Simulation summary

Formula, Space group, System, Functional, Result
Fe4SiGe3, "Im-3m, cubic", -, PBEsol, K0 222 GPa
LaAuGa2, "R-3m, rhombohedral", "Si-on-Ga substitution, substitution level 1/16", PBEsol, substitutional energy 0.0 eV
ZrTaAu8, "Cmmm, orthorhombic", -, PET-OMAD-S (machine-learned potential), ΘD (elastic) 167.1 K
Mg4YPt2, P42/mnm, "In substituting for Mg, 1 in 32", HSE06, substitutional energy -0.2 eV